Simulation summary

With r²SCAN, we obtain for an O atom (bonded to 2 Ga and 2 Zn; 2.85 Å from the defect) at an O vacancy holding one H (charge +1; as H on metal; the missing O was bonded to 1 Ga and 2 Zn; nearest metals Ga at 1.7 Å, Zn at 2.0 Å, Zn at 2.2 Å, Zn at 2.9 Å and Zn at 3.8 Å) in amorphous gallium-zinc oxide (1:1 Ga:Zn) (remark: such values missed their lab check; a learned potential made the glass) a ¹⁷O NMR quadrupolar coupling parameter C_Q of 3.28 MHz and a quadrupolar asymmetry of 0.37.
Calculations on an isolated Cu adatom on Pt(111) under 3% biaxial compressive strain with transition-state theory on PBEsol with r2SCAN+rVV10's prefactor (remark: not checked against measurements; only a scale, as the barrier is under 3 kT) yield a single-path hopping rate in the most favourable direction at 400 °C of 1.5e+11 s⁻¹.
With HSE, we obtain for the Ti-Mg pair (TiSi–MgSi) in 4H-silicon carbide [P63mc] (first defect on the hexagonal (h) and second on the cubic (k) Si site, net magnetic moment 3 μB when the charge is +1 and 2 μB when it is 0) (remark: the spin is unsure; the pair isn't bound at some charges; such values missed their lab check) a full width at half maximum of the emission band at 0 K for electron capture at charge +1 of 0.31 eV.
Calculations on the reaction GeH3CH3(g) → GeH2CH3* + H* (dissociative adsorption; GeH2CH3 goes to the Si rest atom and H to the Si adatom) at an adatom and the nearest rest atom (bare Si and bare Si) on adatom-reconstructed clean Si(111)-2×2 (surface supercell of 1.54 nm²) with RPBE//r2SCAN+rVV10 (remark: r2SCAN+rVV10 missed its lab check on barriers) yield an activation energy with respect to the adsorbed reactant of 0.79 eV, a transition state energy with respect to the isolated reactants of 0.92 eV, an E_a,rev of 2.33 eV and a ΔE‡_overall, largest rise from any state to a subsequent one of 0.92 eV.
With r2SCAN on HSE06 geometries, we obtain for the C-C pair (CO–CO) in sapphire (aluminium oxide) (charge +1, spin 1/2, about C1 symmetry, nucleus: Al with 5 O at 1.86 to 1.98 Å and 1 C at 2.04 Å, 2.04 Å from the atom with the most spin) (remark: the sign means little, as η is near 1) a ²⁷Al quadrupolar coupling constant of 3.50 MHz.
Calculations on a single Mn adatom at a triangular-microfacet step edge (B step) on the (0001) face of Mg with r2SCAN+rVV10 (remark: this method missed its lab check on barriers) yield an upper-terrace diffusion barrier (hopping) of 0.019 eV, a barrier to adatom hopping along the ascending step edge, on the lower terrace side of 0.171 eV, a step-descent barrier by hopping, from the upper step edge of 0.257 eV, an Ehrlich–Schwoebel barrier for hopping (step-descent saddle energy minus terrace saddle energy) of 0.238 eV, a step-down diffusion barrier via atomic exchange, relative to the upper-edge site of 0.014 eV and an E_ES (exchange), descent saddle relative to terrace saddle of -0.006 eV.
With transition-state theory on r2SCAN+rVV10, we obtain for the reaction Ge-Se + H2O → Ge-OH + H-Se of one molecule with one Ge-Se bond in GeSe with an amorphous structure (at one 2.47 Å bond picked as typical, with the attacked Ge bonded to 2 Se and 2 Ge, and the leaving Se to 3 Ge at angles of 111° and 116° to the bond) (remark: not checked against measurements; a learned potential made the glass; no tunnelling or back reaction) a log10 of the attempt frequency in s⁻¹ at 900 °C, including the zero-point energy factor of 13.5.
With DD-PBE0 on HSE06 geometries, we obtain for the N-Ga pair (NAs–GaAs) in gallium(III) arsenide (charge 0, spin 1, about Cs symmetry, nucleus: N with 4 Ga at 2.04 to 2.06 Å, part of the defect, 3.96 Å from the atom with the most spin) (remark: the ground state is unsure) an isotropic part of the nitrogen-14 hyperfine tensor of -0.59 MHz, an axial part b of the ¹⁴N hyperfine interaction (A∥ = a_iso + 2b) of -0.10 MHz, a ¹⁴N NQCC of -0.50 MHz and a local spin population from Voronoi analysis of -0.002 electrons.
Calculations on a surface Zn atom (bonded to 2 F and O, and to Cl of the adsorbate; 1.2 Å below the adsorbate-free surface's top heavy atom) beside reacted SiMe3Cl (split into C3H9Si (on F) and Cl (on Zn)) on wurtzite ZnO(10-10) face after fluorination to 11.9 F atoms per nm² (adsorbed at a surface density of 0.75 × 10¹⁴ per cm²) with r2SCAN ΔSCF on r2SCAN+rVV10 geometries (remark: its lab check passed, but had no case like this; the surface is metastable, as it has a lower form; its calibration, in a metal, may not carry over; other products may be lower) yield a Zn 2p3/2 binding energy (referenced to the vacuum level of the adsorbate-free surface, calibrated to one measured line) of 1028.69 eV.
Calculations on a Zn atom (bonded to 4 O at 1.93 to 2.04 Å) (the higher in coupling of 2 such) in amorphous indium gallium zinc oxide with an atomic ratio of In:Ga:Zn = 1:2:1 (quenched structure 5, no defects) with HSE06 on r2SCAN geometries (remark: such values missed their lab check; a learned potential made the glass) yield a ⁶⁷Zn quadrupole coupling C_Q (eQV_zz/h) of 13.6 MHz.
Calculations on an O vacancy with added H and F near the interface of Al2O3 on GaN(0001) (a-Al2O3/GaN(0001) Ga-face, interface 1, 0.8 Å into the a-Al2O3) with HISS (remark: one site in one model; a metastable level in HSE06; the same calculation in HSE06 missed its lab check) yield an E_t − E_v (+2/+1), GaN of 3.78 eV and an E_t − E_v (+1/0), GaN of 1.87 eV.
Calculations on the gas-phase addition reaction Rh[MeC(NMe)2](CO)2 + GeH4 → RhH[MeC(NMe)2](GeH3)(CO)2 (Me-amd: N,N'-dimethylacetamidinate) with PW6B95-D3(BJ)//ωB97X-D3(BJ) (remark: the same calculation in ωB97M-V missed its lab check on activation energies) yield a singlet TS enthalpy relative to isolated reactants (T = 298 K) of 44.4 kJ mol⁻¹.
Calculations on an In atom (bonded to 6 O at 2.14 to 2.46 Å) in amorphous indium gallium zinc oxide with an atomic ratio of In:Ga:Zn = 5:1:3 (quenched structure 5, no defects) with r²SCAN (remark: such values missed their lab check, which had only other elements; a learned potential made the glass) yield a quadrupole coupling constant C_Q of ¹¹⁵In of 143 MHz and a quadrupolar asymmetry of 0.83.
Calculations on Zr on Ta's site in amorphous Cu50Ta50 (mean over sites) with r²SCAN (remark: not checked against measurements; a learned potential made the glass; only 2 sites gave a value) yield an E_sub with μ_Zr and μ_Ta set to the bulk elements of 0.02 eV.
Calculations on the Nb-La pair (NbZr–LaZr) in monoclinic zirconium oxide (charge +1, spin 1/2, about C1 symmetry, nucleus: Nb with 7 O at 1.87 to 2.30 Å, part of the defect, 4.65 Å from the atom with the most spin) with DD-PBE0 on HSE06 geometries (remark: transition-metal guests' couplings missed their lab check; a lower, rearranged state exists) yield an isotropic part of the ⁹³Nb hyperfine tensor of -0.35 MHz and an anisotropic hyperfine constant b of ⁹³Nb (A∥ = a + 2b) of 0.20 MHz.
With HSE, we obtain for the Si-Ga pair (SiHf–GaHf) in ordered Hf0.5Zr0.5O2 [Pc] (polar orthorhombic phase, Hf and Zr in alternate (001) planes, charge 0, spin 1/2, about C1 symmetry, nucleus: O with 1 Ga at 1.89 Å, 1 Zr at 2.15 Å and 1 Hf at 2.22 Å, 2.99 Å from the atom with the most spin) (remark: a lower, rearranged state exists) a ¹⁷O HFC principal value A_ii (lowest in magnitude) of -0.24 MHz, a ¹⁷O HFC principal value A_ii (second largest in magnitude) of -0.31 MHz, a ¹⁷O A-tensor eigenvalue of largest magnitude of -9.32 MHz and a core contribution to the ¹⁷O Fermi contact term of 2.33 MHz.
With r2SCAN ΔSCF on r2SCAN+rVV10 geometries, we obtain for a C atom (in C4H12NSi; bonded to 3 H and C; one of 2 alike) of the adsorbed product of the step N-H* + SiH2(NEt2)2 → N-SiH2(NEt2)* + HNEt2 on TiN(111), with a full layer of NH in the places of the next N (coverage 1.08 per nm²) (remark: its lab check passed, but had no case like this; an idealized termination; the product may have lower forms; the hole is probably overscreened in this small cell; a charge-transfer final state, so the main line may lie higher) a C 1s binding energy (referenced to the Fermi level, calibrated to one measured line) of 286.43 eV.
With HSE, we obtain for Ar in an interstitial position (Ar_i) in ordered AlSb0.5As0.5 [P-4m2] (ordered alloy, chemical potentials referenced to the elemental phases) (remark: a lower state may be missing; not checked against measurements) a midgap formation energy of 3.87 eV, a stable charge state q at midgap E_F of 0.00 e, a defect formation energy at the valence band maximum (q = +2) of 3.82 eV and a defect formation energy at the valence band maximum (q = 0) of 3.87 eV.
Calculations on an O atom (bonded to 1 Ga and 3 Zn; 3.78 Å from the defect) at an O vacancy holding one H (charge -1; as H on metal; the missing O was bonded to 1 Ga and 3 Zn; nearest metals Zn at 1.6 Å, Zn at 2.2 Å, Zn at 2.2 Å, Ga at 2.3 Å and Zn at 3.3 Å) in amorphous gallium-zinc oxide (1:5 Ga:Zn) with r²SCAN (remark: such values missed their lab check; a learned potential made the glass; it may ionize in a larger cell; metals trap two of the electrons, and in HSE06 such forms are almost never as stable as charge +1) yield a ¹⁷O NMR quadrupolar coupling parameter C_Q of 1.95 MHz and a quadrupolar asymmetry of 0.39.
Calculations on polar orthorhombic (Pca21) Hf0.5Zr0.5O2 with Be on 3.12% of the cation sites and compensating vacancies on 1.56% of the O sites (clamped to the polar phase's (111) plane at -2% biaxial strain, in its own lowest orientation, one quasi-random Zr16Hf15BeO63 cell) with r2SCAN+rVV10 yield an ECN of Be of 3.7, a mean bond length of beryllium atoms of 1.691 Å, an ECN of Hf of 6.7, a mean bond length of hafnium atoms of 2.114 Å, an ECN of Zr of 6.7 and a mean bond length of zirconium atoms of 2.133 Å.
Calculations on gaseous SiH2(SMe) (name: dihydrido(methanethiolato)silicon) with binary-encounter-Bethe (BEB) theory on G0W0 levels//ωB97X-D3(BJ) (remark: not checked against measurements) yield a total cross section for ionization by electron impact at 10 eV of 0.358 Å², a total cross section for ionization by electron impact at 12 eV of 1.09 Å², a total cross section for ionization by electron impact at 15 eV of 2.69 Å², a total cross section for ionization by electron impact at 20 eV of 5.55 Å², a total cross section for ionization by electron impact at 30 eV of 9.23 Å² and a total cross section for ionization by electron impact at 50 eV of 11.6 Å².
With r2SCAN-D4//ωB97X-D3(BJ), we obtain for the gas-phase protolysis GeH4 + PH3 → GeH3PH2 + H2 an enthalpy change of the reaction at 298 K of -12.2 kJ mol⁻¹.
With DD-PBE0, we obtain for Cl interstitial defect in a low-density amorphous InGaZnO4 network (5.24 g cm⁻³) (site where the -1 charge state is a chloride anion, Cl coordinated to one Zn at 2.52 Å and two In at 2.70 and 2.87 Å, E_F at the conduction band edge, with respect to 1/2 Cl2) (remark: a learned potential made the glass; not checked against measurements; one site in one model; includes a lasting rearrangement of the glass) an energy required to form the defect in charge state -1 of -2.04 eV.
Calculations on a C atom (in C6H18HfN3; bonded to 3 H and N; one of 6 alike) of the adsorbed product of the step Hf(NMe2)4 → Hf(NMe2)3* + NMe2* on bare monoclinic-phase HfO2 (-111) substrate (adsorbed at a surface density of 0.76 × 10¹⁴ per cm²) with PBEsol ΔSCF on r2SCAN+rVV10 geometries (remark: not checked against measurements; the product may have lower forms) yield a core-level C 1s binding-energy shift relative to C bonded to 3 H and N in gaseous Hf(NMe2)4, a mean over 8 such atoms of 0.08 eV.